Simulation summary

When GaAl4N2As3 (R3m, no. 160) is calculated with rSCAN, the DOS near EF (about ±0.2 eV) is 0.058 states/eV per atom.